DFT results

Cd2SeTe (P3m1), (0001)-plane biaxial strain: -1.5% by PW91 => theoretical band gap 0.20 eV
Hf2S3Se (Imm2) by PBE (remark: doubtful: it includes the strain energy of another functional's geometry) => energy of formation -1.56 eV per atom
RbV2O5 (Pmmn) by r²SCAN => net moment 0.12 μB per atom
BaTaO3 (Pm-3m), (111)-plane biaxial strain: +3% by PBE (remark: without LO-TO splitting) => top optical phonon 503 cm⁻¹